{"formula": "Ba3Sr3As4P2", "sg": "P-62m", "xc": "r2SCAN + spin-orbit coupling", "spin splitting ΔEVB [meV]": 0.00, "spin-splitting parameter α of the valence band [eV Å]": 0.06, "spin-splitting energy ΔE (CB) [meV]": 0.00}
{"formula": "LaRuIrGe2", "sg": "I-4m2", "xc": "r²SCAN", "unscreened Drude ħω_p [eV]": 4.12, "smallest eigenvalue of the unscreened plasma frequency tensor [eV]": 3.18, "lowest plasmon energy [eV]": 14.76, "αs (opaque sample) [%]": 51, "daylight transmittance of a 10 nm film [%]": 28, "spectral extent of optical hyperbolicity [eV]": 0.00}
{"formula": "K2Zr(AsO4)2", "sg": "No. 147", "xc": "r2SCAN shifted to the HSE06 gap", "lowest photon energy with direct absorption coefficient α_dir ≥ 1 μm⁻¹ [eV]": 6.25, "calculated absorption onset relative to the band gap [eV]": 0.05, "lowest photon energy with direct absorption coefficient α_dir ≥ 10 μm⁻¹ [eV]": 6.67, "absorption coefficient at 589 nm from direct transitions [per μm]": 0.00, "ideal PCE at 0.5 μm absorber thickness (direct transitions only) [%]": 0.0}
{"formula": "Y2NiGa", "sg": "No. 123", "xc": "r²SCAN", "nearest-neighbour bond length d(Y–Ni) [Å]": 2.94, "nearest-neighbour bond length d(Y–Ga) [Å]": 3.09}
{"formula": "Cs2TaClF6", "sg": "C2/m", "xc": "r²SCAN", "electron density-of-states effective mass [m0]": 24, "effective conduction band density of states (300 K) [cm^-3]": 2.9e+21, "CB1–CB2 separation [eV]": 0.00, "hole effective mass mh* [m0]": 40, "hole density-of-states effective mass [m0]": 27, "300 K effective density of valence-band states NV [cm^-3]": 3.5e+21}
{"formula": "Rh3CuZn2", "sg": "Cmmm", "xc": "r²SCAN", "net magnetization [T]": 0.082, "spin polarisation at the Fermi level [%]": -34}
{"formula": "Ti5Ge2Si2", "sg": "No. 64", "xc": "r²SCAN", "average Ti Bader charge [e]": 1.26, "average Ge Bader charge [e]": -1.53, "average Si Bader charge [e]": -1.61}
{"formula": "Tl3CeF7", "sg": "No. 8", "xc": "r2SCAN + spin-orbit coupling", "spin splitting ΔEVB [meV]": 0.00, "spin-splitting energy ΔE (CB) [meV]": 12}